With r²SCAN, we obtain for Na9Ni7Al12O36 (sodium nickel aluminum oxide) (C2/m, monoclinic) a bulk modulus of 96 GPa. With r²SCAN, we obtain for orthorhombic I titania a shear modulus of 111 GPa and a Young's modulus of 287 GPa. When TiO2 (rutile, P42/mnm) is measured, the shear modulus is 108.1 GPa (isotropic polycrystalline average) and the Young's modulus is 283 GPa (ceramic). With r²SCAN+rVV10, we obtain for BiTeS4 (C2) a volume of 24.9 Å³ per atom. Calculations on Ti6Mn5Ir (Immm) with r²SCAN yield a density of 7.60 g/cm³, an energy above competing phases of -5 meV/atom, a cohesive energy of 4.60 eV/atom and a states at Fermi level of 0.65 per eV per atom. With r²SCAN+DMFT at 600 K with a fixed double counting, paramagnetic, we obtain for Lu13Co18H24 (lutetium cobalt hydride) (P4/mmm, tetragonal) (double counting: fixed, bands: r2scan, kelvin: 600) a paramagnet's gap by DMFT of 0.0 eV, a paramagnet's largest lasting local moment along one axis by DMFT of 0.66 μB and a largest instantaneous local moment along one axis by DMFT of 1.55 μB. Calculations on CrVO4-type iron(III) vanadate with HSE yield a formation energy of -2.12 eV per atom. As measured, FeVO4 (P-1) has a formation enthalpy of -277.72 kcal/mol (298 K). Calculations on MoMnC (molybdenum manganese carbide) (Fdd2, orthorhombic) with r²SCAN yield a volume of 11.8 Å³ per atom. Calculations on Zn2SiO4 (Fd-3m) with HSE yield a calculated band gap of 4.55 eV. When Zn2SiO4 (willemite, R-3) is measured, the band gap is 5.4 eV. Calculations on the (10-10) surface of BaIn2Ge6As2 (P6_3/mmc, hexagonal) with r²SCAN yield a surface energy of 0.92 J/m². With r²SCAN+rVV10, we obtain for InSnSiSb (Pm, monoclinic) a formation energy of -0.03 eV per atom. With r²SCAN, we obtain for BiOsO4 (bismuth osmium oxide) (Cmcm, orthorhombic) a shear modulus of 61 GPa and a Young's modulus of 160 GPa. With r²SCAN, we obtain for Cu12Fe17RuO40 (C2/m) a shear modulus of 60 GPa and a Young's modulus of 162 GPa.